Simulation summary

Measurements on SiC (6H, P63mc) find a band gap of 3.05 eV (approximate). Calculations on SiC (P63mc, No. 186) with HSE06@PBE yield a theoretical band gap of 2.92 eV.